[r²SCAN] amorphous InGaZnO4 (cooled at 3 K/ps), Zn atom (neighbours O at 1.95, 2.00 and 2.05 Å; H at 1.75 Å; nearest metal Ga at 2.94 Å; 1.75 Å from the defect) at an O vacancy holding one H (charge +1; as H on metal; the missing O was bonded to 3 In and 1 Zn; nearest metals Zn at 2.0 Å, In at 2.0 Å, In at 2.7 Å, In at 3.1 Å and Ga at 3.3 Å) (remark: not checked against measurements; a learned potential made the glass; without the cell's charged background, about 0.2 eV higher per unit of positive charge; with the core hole its sign may differ): Zn 1s binding energy shift without final-state effects, relative to the Zn average in the defect-free film = 0.57 eV, Zn 1s BE shift (initial state only, same atom, defective minus pristine) = 0.68 eV